Computed values

Q: What does ωB97M-V//r2SCAN+rVV10 give for the reaction O-H* + Hf(OtBu)4 → O-Hf(OtBu)3* + tBuOH (Hf(OtBu)4 = tetrakis(tert-butoxo)hafnium) at a full inhibitor layer of acetylacetone (enol) (bound by Hacac + OH* → C5H7O2* + H2O; 3.3 per nm²) on amorphous HfO2 with 6.7 OH per 100 Å² of surface (simulation cell cross-section 1.19 nm²) (remark: not checked against measurements; from a constrained structure, not a true saddle; one patch of a glass that a learned potential made)?
A: The transition-state energy (relative to the separated reactants) is 3.05 eV and the shift of the transition-state energy by the inhibitor (inhibited less uninhibited surface, each at its best site) is 5.18 eV.